hybrid DFT (HSE06) predicts that PbMoO₃(SeO₃) (space group P1̄, No. 2) has a calculated band gap of 3.14 eV.
r²SCAN+U predicts that Li₄PbCoO₆ (space group C2, No. 5) has a calculated band gap of 1.85 eV.
r²SCAN+rVV10 predicts that anti-K2NiF4-type Ca₄Sb₂O has a calculated band gap of 1.23 eV.
r²SCAN+U gives Rb₃V₂F₇ (space group I4/mmm, No. 139) a calculated band gap of 2.66 eV.